Calculated properties

With r²SCAN, we obtain for the (01-12) facet of GaAl(BO3)2 (R-3, No. 148) (terminated by half a layer of O, with half a layer of B2O2, half a layer of O and GaAl beneath) a filled surface states above valence top of 0.76 eV, an empty surface states below conduction bottom of 0.71 eV and a tensile surface stress averaged over directions of 2.0 N/m.

Calculations on the (10-1) facet of Lu6Ge4O17 (P2/c, No. 13) (terminated by O (out of LuO3), with O, Ge, Lu, 2 O, LuO2 (out of LuO3) and LuO beneath) with r²SCAN yield a filled surface states above valence top of 0.38 eV and a tensile surface stress averaged over directions of 1.1 N/m.

Calculations on the (102) facet of cuprorivaite (CaCuSi4O10) (O-terminated, with O and Cu beneath) with r²SCAN yield a filled surface states above valence top of 0.13 eV, an empty surface states below conduction bottom of 0.73 eV and a tensile surface stress averaged over directions of -0.5 N/m.

With r²SCAN, we obtain for the (10-14) surface of calcite CaCO3 (R-3c) (ending in O over CaCO) a filled surface states above valence top of 0.36 eV, an empty surface states below conduction bottom of 0.13 eV and a tensile surface stress averaged over directions of 0.9 N/m.

Calculations on the (100) facet of RbTaV2O8 (rubidium tantalum vanadium oxide) (Pnma, No. 62) (O-terminated, with 2 O beneath) with r²SCAN yield a filled surface states above valence top of 1.02 eV and a tensile surface stress averaged over directions of 0.2 N/m.

With r²SCAN, we obtain for the (012) facet of SrNb2O6 (strontium niobium oxide) (P21/c, No. 14) (terminated by 2 O, with SrO2 beneath) a filled surface states above valence top of 0.44 eV and a tensile surface stress averaged over directions of 1.7 N/m.

Calculations on the (30-1) facet of CeY3S6 (cerium yttrium sulfide) (P21/m, No. 11) (S-terminated, with 2 S beneath) with r²SCAN yield a filled surface states above valence top of 0.21 eV, an empty surface states below conduction bottom of 0.17 eV and a tensile surface stress averaged over directions of 1.1 N/m.

Calculations on the (100) facet of cubic Pb2MgTeO6 (terminated by half a layer of Pb2O2, with MgTeO4 beneath) with r²SCAN yield a filled surface states above valence top of 0.35 eV and a tensile surface stress averaged over directions of 1.5 N/m.

With r²SCAN+U, we obtain for the (11-20) facet of SrNi2F6 (strontium nickel fluoride) (P-31m, No. 162) (terminated by 2 F, with F beneath) a filled surface states above valence top of 0.44 eV, an empty surface states below conduction bottom of 0.50 eV and a tensile surface stress averaged over directions of 0.3 N/m.

With r²SCAN+U, we obtain for the (011) surface of BiCo2BP2O10 (P21/m) (ending in O over O, O and P) a filled surface states above valence top of 0.69 eV, an empty surface states below conduction bottom of 0.38 eV and a tensile surface stress averaged over directions of 0.6 N/m.

Calculations on the (010) facet of wurtz-stannite AgCd2GaSe4 (Pmn21, No. 31) (Cd2Se2-terminated, with GaSe beneath) with r²SCAN+rVV10 yield a filled surface states above valence top of 0.10 eV and a tensile surface stress averaged over directions of 0.3 N/m.

Calculations on the (010) facet of Ca2P2Se6 (P21/c, No. 14) (Se-terminated, with Se and CaP beneath) with r²SCAN yield a filled surface states above valence top of 0.18 eV and a tensile surface stress averaged over directions of 0.0 N/m.

Calculations on the (210) facet of B1 RbF (terminated by half a layer of RbF, with RbF beneath) with r²SCAN yield a filled surface states above valence top of 0.45 eV and a tensile surface stress averaged over directions of 0.3 N/m.

With r²SCAN, we obtain for the (10-10) facet of K2Mg2Si2O7 (P-31m, No. 162) (KMg-terminated, with 2 O beneath) a filled surface states above valence top of 0.21 eV and a tensile surface stress averaged over directions of 0.2 N/m.

With r²SCAN+U, we obtain for the (110) facet of β-Ni2As2O7 (terminated by 2 O, with Ni beneath) a filled surface states above valence top of 0.40 eV and a tensile surface stress averaged over directions of 2.4 N/m.

With r²SCAN, we obtain for the (01-12) surface of CaMg3(CO3)4 (R32) (ending in half a plane of O over MgC, half a plane of O and O) a filled surface states above valence top of 0.39 eV, an empty surface states below conduction bottom of 0.19 eV and a tensile surface stress averaged over directions of 1.1 N/m.